First-principles data

Calculations on the gas-phase dissociative ionization e⁻ + AlBr3(py) → AlBr3⁺ + pyridine + 2 e⁻ (py: pyridine) with PBE0-D3(BJ)//ωB97X-D3(BJ) (remark: not checked against measurements) yield a thermochemical threshold energy at 0 K of 11.99 eV. Calculations on the gas-phase dissociative ionization e⁻ + SeCl(OMe) → Se(OMe) + Cl⁺ + 2 e⁻ with r²SCAN-D4//ωB97X-D3(BJ) (remark: not checked against measurements) yield a thermochemical threshold energy at 0 K of 15.72 eV.